Simulation summary

orthorhombic CaTi2O5 (Pbam), at 600 K | r2SCAN meta-GGA | frequency below which phonons contribute 50% of κ_L 84 cm-1 | frequency below which phonons contribute 90% of κ_L 370 cm-1
Ba2CaB2S6 (C2/m), at 300 K | r2SCAN meta-GGA | frequency below which phonons contribute 50% of κ_L 35 cm-1 | frequency below which phonons contribute 90% of κ_L 145 cm-1